Simulation summary

Within DFT (r2SCAN), Nb self-diffusion along the Σ5 (210)[001] symmetric tilt grain boundary in bcc Nb (remark: this method missed its lab check) is found to have a formation energy of the Nb vacancy of 1.08 eV and a formation energy of the Nb self-interstitial of 0.65 eV.